Simulation summary

## InGaZnO4 (amorphous, low density, 5.53 g/cm³), metal atom (of those within 4 Å) whose 1s level changes most at interstitial H (charge +1)
LAK on r2SCAN geometries results
remark: such values missed their lab check; a learned potential made the glass; some sites include a lasting rearrangement of the glass
size of the quadrupole coupling C_Q of ⁷¹Ga (mean over 10 sites where that is Ga): 19.4 MHz
size of the quadrupole coupling C_Q of ⁷¹Ga (lowest of 10 sites where that is Ga): 8.9 MHz
size of the quadrupole coupling C_Q of ⁷¹Ga (highest of 10 sites where that is Ga): 29.3 MHz
scatter (1σ) of the size of the quadrupole coupling C_Q of ⁷¹Ga (over 10 sites where that is Ga): 5.2 MHz